Within HSE06 with spin–orbit coupling, conduction electrons in SrYCuTeS₂ (#63) is found to have a thermoelectric power (TEP) at 600 K with doping of 1e+18 per cubic centimetre of -553 μV/K, a thermoelectric power (TEP) at 600 K with doping of 1e+19 per cubic centimetre of -356 μV/K, a thermoelectric power (TEP) at 600 K with doping of 1e+20 per cubic centimetre of -170 μV/K and a thermoelectric power (TEP) at 600 K with doping of 1e+21 per cubic centimetre of -47 μV/K. tetradymite-type Bi2Te2Se (R-3m) (at 600 K) was studied in r2SCAN+rVV10, where its phononic part of the thermal conductivity for heat flow along the crystallographic a axis equals 1.2 W/(m·K) and its lattice thermal conductivity κ_l in the b direction equals 1.2 W/(m·K). Hole-type charge carriers in Ba₃Te₂Se (#71) was studied in r2SCAN with spin–orbit coupling, where its thermoelectric power (TEP) at 300 K with doping of 1e+18 per cubic centimetre equals 466 μV/K, its thermoelectric power (TEP) at 300 K with doping of 1e+19 per cubic centimetre equals 279 μV/K, its thermoelectric power (TEP) at 300 K with doping of 1e+20 per cubic centimetre equals 133 μV/K and its thermoelectric power (TEP) at 300 K with doping of 1e+21 per cubic centimetre equals 52 μV/K. Within r2SCAN+rVV10, Cs2AgNbS4 (Fddd) is found to have an energy above the convex hull of 0.0 meV atom⁻¹, a cohesive energy of 4.21 eV/atom and a ρ of 3.89 g/cc. Within r2SCAN+rVV10, Ba₃SrBi₂S (#71) (remark: has imaginary modes; without LO-TO splitting) is found to have a maximum zone-center phonon frequency (no LO-TO splitting) of 305 cm-1. Within DFT-r2SCAN, Ba₂Y₃Si₂O₈F₅ (#32) (remark: signs depend on the cell's orientation) is found to have an optical-phonon contribution to the Pockels tensor element r42 of 0.65 pm/V, an optical-phonon contribution to the Pockels tensor element r23 of 0.53 pm/V, an optical-phonon contribution to the Pockels tensor element r33 of 0.92 pm/V, an optical-phonon contribution to the Pockels tensor element r51 of -0.12 pm/V and an optical-phonon contribution to the Pockels tensor element r13 of -0.04 pm/V. Ca₄PdO₆ (#167) (for T = 300 K) was studied in DFT-r2SCAN, where its 100 × F_cubic/F_harmonic at classical thermal displacements equals 15, its percentage share of four-phonon interactions in the scattering of heat-conducting phonons equals 10 and its wave-like tunneling share of κ_L in percent equals 14. CaLaNiFeO6 (Pc) was studied in r2SCAN+U, where its u_rms(O) along a at 298 K equals 0.082 Å, its root-mean-square displacement of oxygen atoms along b at 298 K equals 0.087 Å and its √⟨u_c²⟩ of O at 298 K equals 0.084 Å. Within DFT-r2SCAN, Ca2BiVO6 (Cmc21) (remark: without LO-TO splitting) is found to have a maximum zone-center phonon frequency (no LO-TO splitting) of 859 cm-1. pyrite-type GeN₂ was studied in DFT-r2SCAN, where its position of the strongest infrared absorption band equals 450 cm-1, its integrated molar absorption coefficient of the strongest IR band equals 2384 km/mol, its total IR intensity equals 2457 km/mol and its highest infrared-active longitudinal optical mode frequency equals 680 cm-1. Electrons in PtP2S6 (C2) was studied in HSE06 with spin–orbit coupling, where its thermoelectric power (TEP) at 600 K with doping of 1e+18 per cubic centimetre equals -727 μV/K, its thermoelectric power (TEP) at 600 K with doping of 1e+19 per cubic centimetre equals -529 μV/K, its thermoelectric power (TEP) at 600 K with doping of 1e+20 per cubic centimetre equals -335 μV/K and its thermoelectric power (TEP) at 600 K with doping of 1e+21 per cubic centimetre equals -154 μV/K. Within r2SCAN with spin–orbit coupling, AgInGa₄Te₈ (#5) (remark: The undoped crystal's own electrons and holes change the coefficient by 10 μV/K or more up to 10¹⁸ per cm³ at 600 K and up to 10¹⁹ at 900 K, and the second set's often at heavier doping and lower temperature too. Those values, of which some even have their sign reversed, hang on the gap, and on giving electrons and holes the same relaxation time. r2SCAN usually makes a gap too narrow. HSE06 gives these bands a gap of 0.75 eV) is found to have a largest principal value of the undoped σ/τ tensor at 300 K of 0.00031 ×10¹⁸ per Ω m s, a largest principal value of the undoped σ/τ tensor at 600 K of 0.060 ×10¹⁸ per Ω m s, a largest principal value of the undoped σ/τ tensor at 900 K of 0.47 ×10¹⁸ per Ω m s, an undoped electrical conductivity normalised by relaxation time τ (second principal axis, 300 K) of 0.00027 ×10¹⁸ per Ω m s, an undoped electrical conductivity normalised by relaxation time τ (second principal axis, 600 K) of 0.056 ×10¹⁸ per Ω m s and an undoped electrical conductivity normalised by relaxation time τ (second principal axis, 900 K) of 0.45 ×10¹⁸ per Ω m s.